Calculated properties

RbIrS2 [P-3m1] by r2SCAN+SOC -> electron effective mass m* 0.48 m0